Q: What does rev-vdW-DF2 give for the reaction Zr(N(CH3)2)* → Zr* + N(CH3)2* on Al-terminated D023-ZrAl3(110) (remark: the barrier may be too low, as DFT didn't follow the whole path; an earlier saddle may be higher)?
A: The Zr-C distance in the transition state (breaking bond) is 3.46 Å, the magnitude of the transition state's imaginary frequency (rigid slab) is 94 cm-1, the net Bader charge on the adsorbate in the transition state is -0.21 e and the zero-point correction to the forward barrier is -0.03 eV.